Simulation summary

Compound & Space group & Method & DOS within ~0.2 eV of E$_F$ [states/eV per atom] & Average electron speed at the Fermi level [10⁵ m/s] \\
\hline
Bi2 Ga1 In1 & P4/mmm, tetragonal & WC & 0.554 & 9.355 \\